DFT results

MgPdAuZn (No. 216), (110)-oriented surface, 11.1 Å thick film / r2SCAN+SOC / surface energy 1.07 J/m2
Nb2Mo3S7Se3, neutral S vacancy (site 6 of 7) in a sheet, 30-atom cell / r2SCAN+D3(BJ) / calculated widest gap near the Fermi level 0.748 eV / calculated gap between filled and empty levels 0.033 eV
Zr4N5 (No. 12), (001)-oriented surface, 13.6 Å thick film / rMS-RPBEl (remark: doubtful: it includes the strain energy of another functional's geometry) / surface energy 1.16 J/m2
Sr2ZnAl3 (No. 8), Ca_Sr center (site 2 of 2), substituted fraction x = 1/8 / WC (remark: doubtful: it includes the strain energy of another functional's geometry) / substitution energy -0.02 eV
KBaSb (No. 157), Sn_Sb center (next to 3 Ba and 6 K), substituted fraction x = 1/18 / DFT (r2SCAN) / net spin moment of the cell 1 μB / largest spin moment on one atom 0.509 μB
epsilon-molybdic anhydride, In_Mo center, substituted fraction x = 1/8 / hybrid DFT (HSE06) / calculated widest gap near the Fermi level 2.160 eV / calculated gap between filled and empty levels 2.160 eV / net spin moment of the cell 3 μB / largest spin moment on one atom 1.605 μB [experiment: undoped MoO3 (Pnma): band gap 2.9 eV (crystalline)]
Cu3VSe2Te2 (Cmm2) / DFT (r2SCAN) / lattice constant a 8.005 Å / lattice constant b 8.271 Å / lattice constant c 5.733 Å
Nb2VMo (No. 216), Hf_V center, substituted fraction x = 1/8 / DFT-LDA (remark: doubtful: it includes the strain energy of another functional's geometry) / substitution energy 0.25 eV
Mg2ZnN2 (No. 12), (100)-oriented surface, 13.9 Å thick film / DFT (PBEsol) / surface energy 1.26 J/m2
Mg6ZrO8 (No. 225), S_O center (5-fold site), substituted fraction x = 1/32 / DFT (r2SCAN) / calculated widest gap near the Fermi level 4.296 eV / calculated gap between filled and empty levels 4.296 eV
Sr2Ag3ZnAl4 (No. 115) / hybrid DFT (HSE06) / formation energy -0.23 eV/atom
Ta5Ti3C8 (No. 21), V_C⁰ center (site 3 of 3), 32-atom cell, chemical potentials of the pure elements / PET-MAD-S 1.6 (machine-learned potential) / formation energy 1.03 eV
Y2C2Se (No. 2), Ta_Y center, substituted fraction x = 1/12 / rev-vdW-DF2 / density of states within about 0.4 eV of the Fermi level 0.296 states/eV per atom
ThSi2-type yttrium disilicide, Bi_Si center, substituted fraction x = 1/20 / hybrid DFT (HSE06) (remark: doubtful: it includes the strain energy of another functional's geometry) / substitution energy 1.62 eV
Hf2VSnS8 (No. 10) / HISS / calculated band gap 1.11 eV
Y2CuAl3 (Cm) / MACE-MPA-0 (machine-learned potential) / volume 20.4 Å³/atom